gadolinium-doped ZrO2 in the polar Pca2_1 phase, Gd on 6.25% of cation sites with compensating V_O on 1.56% of O sites, (001) film at -2% biaxial strain, one quasi-random Zr30Gd2O63 cell, single domain, axis 1 the long one and 3 along the polarization as counted from fluorite; GGA-PBEsol (remark: not checked against measurements); piezoelectric tensor element e31 2.51 C m⁻²; piezoelectric tensor element e32 -1.94 C m⁻²; piezoelectric tensor element e15 0.25 C m⁻²; piezoelectric tensor element e24 1.39 C m⁻²
surface reaction CH3OH(ads) → CH2OH(ads) + H(ads) on the Mo/N-terminated (001) plane of β-Mo2N; rev-vdW-DF2 (remark: not checked against measurements; the program warned about an electronic state); reaction energy with each species adsorbed separately -0.18 eV
β-Si3N4(0001) with 6.0 NH2 and 6.0 NH per nm², Ga atom (in C2H7GaN; bonded to N and C, and to 2 N of the surface) of the adsorbed product of the step N-GaEt2* + NH3 → N-GaEt(NH2)* + C2H6 (earlier: GaEt3 binds at N-H and loses Et as C2H6), coverage 0.67 per nm²; r2SCAN on r2SCAN+rVV10 geometries (remark: the product may have lower forms); ground-state Bader charge of Ga 1.55 e; Bader charge on Ga in the core-hole state, including the charge of the hole 1.85 e; number of electrons gained by the adsorbate on core-hole formation from Bader analysis, which overestimates the charge transfer 0.36
amorphous InGaZnO4 of low density (5.24 g/cm³), O atom (neighbours Ga at 1.91 Å (which has 4 O), In at 2.18 Å (5 O), In at 2.22 Å (6 O), In at 2.23 Å (6 O)), defect-free, quenched sample 8; HSE06 ΔSCF on r2SCAN geometries (remark: not checked against measurements; a learned potential made the glass); oxygen 1s core-level binding energy minus its mean value in the film without defects 0.52 eV